Formula	Space group	System	Functional	Remark	Result
LaYCu2O4	P-3m1	1 + 1 superlattice	SevenNet-l3i5 (machine-learned potential)	-	Voigt–Reuss–Hill shear modulus 26.72 GPa; E_Hill 74.00 GPa; maximum zone-centre phonon frequency ω_max of the modelled cell 714.6 cm^-1; Poisson's ratio ν_H in the Hill approximation 0.385
VPtGa	F-43m	-	DFT-PBEsol	-	Voigt–Reuss–Hill shear modulus 59.06 GPa; E_Hill 159.3 GPa; elastic stiffness constant C11 227.9 GPa; elastic stiffness constant C12 148.9 GPa; elastic stiffness constant C44 77.32 GPa
LiSrAs	P63/mmc	-	PET-OMat-S (machine-learned potential)	-	Voigt–Reuss–Hill shear modulus 31.89 GPa; E_Hill 75.32 GPa; elastic stiffness constant C11 90.61 GPa; elastic stiffness constant C12 17.27 GPa; elastic stiffness constant C13 21.55 GPa; elastic stiffness constant C33 58.06 GPa
ZrMg2GeN4	Pmn21	-	PET-OMat-S (machine-learned potential)	-	Voigt–Reuss–Hill shear modulus 62.56 GPa; E_Hill 162.1 GPa; Poisson's ratio ν_H in the Hill approximation 0.295; longitudinal wave velocity of the polycrystalline aggregate 7.135 km/s; v_t (polycrystal) 3.845 km/s; θ_D from elastic constants 541.1 K
Zn2Pb3S5	R-3m	-	PET-OMAD-S (machine-learned potential)	-	Voigt–Reuss–Hill shear modulus 18.07 GPa; E_Hill 49.85 GPa; elastic stiffness constant C11 82.44 GPa; elastic stiffness constant C12 63.68 GPa; elastic stiffness constant C13 54.01 GPa; elastic stiffness constant C33 116.8 GPa
RaAu2Br6	Immm	-	PET-MAD-S 1.6 (machine-learned potential)	-	Voigt–Reuss–Hill shear modulus 7.35 GPa; E_Hill 20.21 GPa; Poisson's ratio ν_H in the Hill approximation 0.376; longitudinal wave velocity of the polycrystalline aggregate 2.429 km/s; v_t (polycrystal) 1.084 km/s; θ_D from elastic constants 114.2 K
ordered Mg2Sn0.5Si0.5O4	F-43m	-	PET-OMAD-S (machine-learned potential)	-	Voigt–Reuss–Hill shear modulus 75.81 GPa; E_Hill 196.1 GPa; elastic stiffness constant C11 237.9 GPa; elastic stiffness constant C12 118.0 GPa; elastic stiffness constant C44 88.68 GPa; Poisson's ratio ν_H in the Hill approximation 0.293
ZnHgMgS3	Imm2	-	PET-OMAD-S (machine-learned potential)	-	Voigt–Reuss–Hill shear modulus 19.75 GPa; E_Hill 53.64 GPa; Poisson's ratio ν_H in the Hill approximation 0.358; longitudinal wave velocity of the polycrystalline aggregate 4.306 km/s; v_t (polycrystal) 2.025 km/s; θ_D from elastic constants 241.4 K
Hf8Pd	I4/mmm	-	MACE-MPA-0 (machine-learned potential)	-	Voigt–Reuss–Hill shear modulus 20.65 GPa; E_Hill 58.44 GPa; elastic stiffness constant C11 151.0 GPa; elastic stiffness constant C12 79.16 GPa; elastic stiffness constant C13 112.7 GPa; elastic stiffness constant C33 127.2 GPa
InGa3Ba	I4mm	-	PET-OMAD-S (machine-learned potential)	-	Voigt–Reuss–Hill shear modulus 13.82 GPa; E_Hill 37.66 GPa; elastic stiffness constant C11 59.86 GPa; elastic stiffness constant C12 38.14 GPa; elastic stiffness constant C13 36.23 GPa; elastic stiffness constant C33 71.78 GPa
ordered AlAs0.25Sb0.75	P3m1	-	PET-OMat-S (machine-learned potential)	-	Voigt–Reuss–Hill shear modulus 29.36 GPa; E_Hill 73.99 GPa; elastic stiffness constant C11 92.96 GPa; elastic stiffness constant C12 34.80 GPa; elastic stiffness constant C13 24.13 GPa; elastic stiffness constant C33 110.4 GPa
ordered In0.25Ga0.5Al0.25P	I-4	-	DFT-PBEsol	-	Voigt–Reuss–Hill shear modulus 44.84 GPa; E_Hill 113.4 GPa; elastic stiffness constant C11 122.0 GPa; elastic stiffness constant C12 60.00 GPa; elastic stiffness constant C13 59.98 GPa
PbCoFeCr	F-43m	-	PET-OMat-S (machine-learned potential)	-	Voigt–Reuss–Hill shear modulus 44.11 GPa; E_Hill 117.2 GPa; elastic stiffness constant C11 137.4 GPa; elastic stiffness constant C12 101.8 GPa; elastic stiffness constant C44 79.66 GPa; Poisson's ratio ν_H in the Hill approximation 0.328
AuPd2La	R-3m	-	PET-OMAD-S (machine-learned potential)	-	Voigt–Reuss–Hill shear modulus 13.32 GPa; E_Hill 37.63 GPa; elastic stiffness constant C11 135.8 GPa; elastic stiffness constant C12 74.09 GPa; elastic stiffness constant C13 39.81 GPa; elastic stiffness constant C33 91.90 GPa
ordered AlAs0.4Sb0.6	R3m	-	PET-OMat-S (machine-learned potential)	-	Voigt–Reuss–Hill shear modulus 31.04 GPa; E_Hill 78.29 GPa; elastic stiffness constant C11 99.42 GPa; elastic stiffness constant C12 33.65 GPa; elastic stiffness constant C13 28.63 GPa; elastic stiffness constant C33 111.4 GPa
V4AuC2S	P-6m2	-	MACE-MPA-0 (machine-learned potential)	-	Voigt–Reuss–Hill shear modulus 73.20 GPa; E_Hill 193.5 GPa; elastic stiffness constant C11 286.8 GPa; elastic stiffness constant C12 109.5 GPa; elastic stiffness constant C13 137.8 GPa; elastic stiffness constant C33 287.7 GPa
ordered HgAs1.25P0.75	P1	-	hybrid DFT (HSE06)	-	Voigt–Reuss–Hill shear modulus 28.71 GPa; E_Hill 73.25 GPa; maximum zone-centre phonon frequency ω_max of the modelled cell 379.8 cm^-1; mixing enthalpy with respect to Pna21 HgP2 and Pna21 HgAs2 23.69 meV atom⁻¹; Poisson's ratio ν_H in the Hill approximation 0.276; longitudinal wave velocity of the polycrystalline aggregate 3.693 km/s
Zr2Mg2SrO7	Imm2	-	rigid-ion Morse (force field)	doubtful	Voigt–Reuss–Hill shear modulus 89.49 GPa; E_Hill 227.0 GPa; Poisson's ratio ν_H in the Hill approximation 0.268; longitudinal wave velocity of the polycrystalline aggregate 7.780 km/s; v_t (polycrystal) 4.378 km/s; θ_D from elastic constants 620.5 K
CdLi4N2	R-3m	-	SevenNet-0 (machine-learned potential)	-	Voigt–Reuss–Hill shear modulus 36.80 GPa; E_Hill 92.20 GPa; elastic stiffness constant C11 101.4 GPa; elastic stiffness constant C12 30.73 GPa; elastic stiffness constant C13 30.48 GPa; elastic stiffness constant C33 194.7 GPa
ordered Cd0.25Hg0.25Zn0.5Te	P-42m	-	PBE0	-	Voigt–Reuss–Hill shear modulus 19.17 GPa; E_Hill 50.27 GPa; elastic stiffness constant C11 60.16 GPa; elastic stiffness constant C12 35.83 GPa; elastic stiffness constant C13 36.41 GPa; elastic stiffness constant C33 61.39 GPa
Ti2TaPb	P4/mmm	-	PET-OMAD-S (machine-learned potential)	-	Voigt–Reuss–Hill shear modulus 39.30 GPa; E_Hill 105.5 GPa; elastic stiffness constant C11 147.1 GPa; elastic stiffness constant C12 122.0 GPa; elastic stiffness constant C13 74.22 GPa; elastic stiffness constant C33 169.0 GPa
AgPdSrMg	R3m	-	SevenNet-0 (machine-learned potential)	-	Voigt–Reuss–Hill shear modulus 18.37 GPa; E_Hill 48.26 GPa; elastic stiffness constant C11 82.32 GPa; elastic stiffness constant C12 40.75 GPa; elastic stiffness constant C13 23.49 GPa; elastic stiffness constant C33 59.58 GPa
ordered Zr0.75Ti0.25Si	Pm	-	MACE-MPA-0 (machine-learned potential)	-	Voigt–Reuss–Hill shear modulus 100.0 GPa; E_Hill 245.4 GPa; Poisson's ratio ν_H in the Hill approximation 0.227; longitudinal wave velocity of the polycrystalline aggregate 7.302 km/s; v_t (polycrystal) 4.341 km/s; θ_D from elastic constants 556.9 K
CuPt6Mg	Fm-3m	-	PET-OMAD-S (machine-learned potential)	-	Voigt–Reuss–Hill shear modulus 78.84 GPa; E_Hill 210.0 GPa; elastic stiffness constant C11 278.2 GPa; elastic stiffness constant C12 173.0 GPa; elastic stiffness constant C44 103.4 GPa; Poisson's ratio ν_H in the Hill approximation 0.332
Hg5CdTe6	P31m	-	DFT-PBEsol	-	Voigt–Reuss–Hill shear modulus 13.58 GPa; E_Hill 36.73 GPa; maximum zone-centre phonon frequency ω_max of the modelled cell 147.4 cm^-1; mixing enthalpy with respect to P63mc CdTe and P63mc HgTe 2.058 meV atom⁻¹; Poisson's ratio ν_H in the Hill approximation 0.352; longitudinal wave velocity of the polycrystalline aggregate 2.809 km/s
PbRh5	R32	-	MACE-MPA-0 (machine-learned potential)	-	Voigt–Reuss–Hill shear modulus 64.73 GPa; E_Hill 175.1 GPa; elastic stiffness constant C11 302.5 GPa; elastic stiffness constant C12 161.1 GPa; elastic stiffness constant C13 137.6 GPa; elastic stiffness constant C33 300.7 GPa
SnCuNi2	I-4m2	-	PET-OMat-S (machine-learned potential)	-	Voigt–Reuss–Hill shear modulus 39.15 GPa; E_Hill 107.8 GPa; elastic stiffness constant C11 178.2 GPa; elastic stiffness constant C12 135.2 GPa; elastic stiffness constant C13 129.2 GPa; elastic stiffness constant C33 166.1 GPa
ordered In0.6Ga0.2Al0.2P	Cm	-	PET-OMat-S (machine-learned potential)	-	Voigt–Reuss–Hill shear modulus 36.89 GPa; E_Hill 93.27 GPa; Poisson's ratio ν_H in the Hill approximation 0.264; empirical Vickers hardness estimate 5.570 GPa; longitudinal wave velocity of the polycrystalline aggregate 5.284 km/s; v_t (polycrystal) 2.992 km/s
CsLaTeSe	R3m	-	PET-MAD-S 1.6 (machine-learned potential)	-	Voigt–Reuss–Hill shear modulus 16.39 GPa; E_Hill 41.24 GPa; elastic stiffness constant C11 51.06 GPa; elastic stiffness constant C12 17.96 GPa; elastic stiffness constant C13 16.57 GPa; elastic stiffness constant C33 51.30 GPa
In3BP3Sb	Amm2	-	PET-OMat-S (machine-learned potential)	-	Voigt–Reuss–Hill shear modulus 33.19 GPa; E_Hill 84.41 GPa; Poisson's ratio ν_H in the Hill approximation 0.272; empirical Vickers hardness estimate 5.012 GPa; longitudinal wave velocity of the polycrystalline aggregate 4.663 km/s; v_t (polycrystal) 2.611 km/s
Cd6S3Se2Te	P3m1	-	DFT-PBEsol	-	Voigt–Reuss–Hill shear modulus 15.20 GPa; E_Hill 41.64 GPa; elastic stiffness constant C11 74.46 GPa; elastic stiffness constant C12 45.03 GPa; elastic stiffness constant C13 38.81 GPa; elastic stiffness constant C33 84.98 GPa
BiScCs2Te4	P2/m	-	PET-MAD-S 1.6 (machine-learned potential)	-	Voigt–Reuss–Hill shear modulus 16.89 GPa; E_Hill 42.19 GPa; maximum zone-centre phonon frequency ω_max of the modelled cell 190.5 cm^-1; Poisson's ratio ν_H in the Hill approximation 0.249; longitudinal wave velocity of the polycrystalline aggregate 3.028 km/s; v_t (polycrystal) 1.750 km/s